Simulation summary

| Formula | Space group | System | Functional | Result |
|---|---|---|---|---|
| α-ZrNI | Pmmn | - | r2SCAN meta-GGA | computed Kane energy of the transition across the least direct gap 0.54 eV; computed height of the onset of absorption above the band gap 0.30 eV |
| AgAlO2 | I-42d | gap: HSE06, wavelength: 532, thickness: 500 | r2SCAN meta-GGA | computed Kane energy of the transition across the least direct gap 0.25 eV |
| Cs3Au3Sb2 | R-3m | - | r²SCAN+rVV10 | computed Kane energy of the transition across the least direct gap 1.19 eV; computed height of the onset of absorption above the band gap 0.19 eV |
| tetragonal SrTiO3 | I4/mcm | - | r2SCAN meta-GGA | computed Kane energy of the transition across the least direct gap 0.00 eV |
| InSiP$_{2}$N$_{5}$ | P2$_{1}$2$_{1}$2$_{1}$ | - | r2SCAN meta-GGA | computed Kane energy of the transition across the least direct gap 0.33 eV |
| cubic cesium potassium antimonide | - | - | r2SCAN meta-GGA | computed Kane energy of the transition across the least direct gap 7.06 eV |
| boron sulfide | P6$_{3}$/mcm | gap: HSE06, wavelength: 589, thickness: 500 | r2SCAN meta-GGA | computed Kane energy of the transition across the least direct gap 0.00 eV |
| NbS$_{2}$ICl | P-1 | gap: HSE06, wavelength: 1550, thickness: 500 | r2SCAN meta-GGA | computed Kane energy of the transition across the least direct gap 0.00 eV |
| KSbO$_{2}$ | C2/c | gap: HSE06, wavelength: 589, thickness: 500 | r2SCAN meta-GGA | computed Kane energy of the transition across the least direct gap 0.00 eV |
| SrCd$_{2}$O$_{3}$ | R3m | - | r2SCAN meta-GGA | computed Kane energy of the transition across the least direct gap 0.52 eV; computed height of the onset of absorption above the band gap 0.34 eV |
| SnSbSe2Cl | R3m | - | r²SCAN+rVV10 | computed Kane energy of the transition across the least direct gap 0.97 eV |
| Ga$_{2}$SiAsSe$_{2}$ | P3m1 | - | r²SCAN+rVV10 | computed Kane energy of the transition across the least direct gap 2.78 eV; computed height of the onset of absorption above the band gap 1.13 eV |
| Hg$_{3}$Ta$_{2}$O$_{2}$F$_{8}$ | P-1 | - | r²SCAN+rVV10 | computed Kane energy of the transition across the least direct gap 3.93 eV |
| AlHS2 | Cc | gap: HSE06, wavelength: 589, thickness: 500 | r2SCAN meta-GGA | computed Kane energy of the transition across the least direct gap 0.80 eV |
| Ba2FeH6 | Fm-3m | - | r2SCAN meta-GGA | computed Kane energy of the transition across the least direct gap 0.00 eV; computed height of the onset of absorption above the band gap 0.26 eV |
| CsBr$_{4}$Cl | Pnma | - | r²SCAN+rVV10 | computed Kane energy of the transition across the least direct gap 0.00 eV |
| indium antimonate | I4$_{1}$md | - | r²SCAN+rVV10 | computed Kane energy of the transition across the least direct gap 0.00 eV |
| cesium pyrosulfate | P1 | gap: HSE06, wavelength: 589, thickness: 500 | GGA-PBEsol | computed Kane energy of the transition across the least direct gap 0.00 eV |
| SnBrF | P4/nmm | - | r2SCAN meta-GGA | computed Kane energy of the transition across the least direct gap 0.00 eV |
| K$_{2}$PtTe | Cmcm | - | r²SCAN+rVV10 | computed Kane energy of the transition across the least direct gap 0.55 eV; computed height of the onset of absorption above the band gap 0.06 eV |
| hexagonal Li3Sb | P63/mmc | - | r2SCAN meta-GGA | computed Kane energy of the transition across the least direct gap 1.77 eV; computed height of the onset of absorption above the band gap 1.47 eV |
| senarmontite (antimony trioxide) | - | - | r2SCAN meta-GGA | computed Kane energy of the transition across the least direct gap 0.73 eV |
| LaScO3 | R3c | - | r2SCAN meta-GGA | computed Kane energy of the transition across the least direct gap 0.21 eV |
| Na$_{5}$MgSnSb | R3m | - | r²SCAN+rVV10 | computed Kane energy of the transition across the least direct gap 7.65 eV; computed height of the onset of absorption above the band gap 0.49 eV |
| CaZnTi$_{2}$O$_{6}$ | P4$_{2}$mc | - | r2SCAN meta-GGA | computed Kane energy of the transition across the least direct gap 0.00 eV |
| Na$_{4}$BaP$_{2}$ | R-3m | - | r²SCAN+rVV10 | computed Kane energy of the transition across the least direct gap 6.91 eV |
| GeSb$_{3}$Te$_{5}$I | R3m | - | r²SCAN+D4 | computed Kane energy of the transition across the least direct gap 1.06 eV; computed height of the onset of absorption above the band gap 0.09 eV |
| foordite tin niobate | - | - | r2SCAN meta-GGA | computed Kane energy of the transition across the least direct gap 0.28 eV |
| NbBr$_{2}$F$_{2}$ | Immm | - | r²SCAN+rVV10 | computed Kane energy of the transition across the least direct gap 0.02 eV |
| zinc-blende GaP | F-43m | gap: HSE06, wavelength: 589, thickness: 500 | r2SCAN meta-GGA | computed Kane energy of the transition across the least direct gap 16.88 eV |
| lithium magnesium nitride | R-3m | - | r²SCAN+rVV10 | computed Kane energy of the transition across the least direct gap 1.70 eV |
| CdInGaS$_{4}$ | R3m | - | r²SCAN+rVV10 | computed Kane energy of the transition across the least direct gap 0.01 eV; computed height of the onset of absorption above the band gap 0.93 eV |